| formula | case | theory | interatomic distance d_C–C from the defect C, averaged over 3 adjacent C atoms [Å] | total spin magnetic moment [μB] |
|---|---|---|---|---|
| 4H-carborundum | C–S defect pair ($\mathrm{C_{Si}}$–$\mathrm{S_{C}}$), polytype 4H, total charge Q = 0, local symmetry Cs | DFT-r2SCAN | 1.623 | 0 |